Simulation summary

We ran r²SCANh on Zn₈Ge₆IrNbO₂₄ (space group #2) and found that its formation energy is -1.71 eV/atom.
We ran r²SCANh on Sc₂Al₂C₃ (space group #166) and found that its net magnetic moment is 0.00 μB/atom.
We ran r²SCAN+rVV10 on GeSi₁₁C₁₂ (space group #156) and found that its volume is 10.4 Å³/atom.
We ran r²SCAN on Mo₅Pd₃ (space group #12) (ISPIN = 1) and found that its formation energy is -0.01 eV/atom.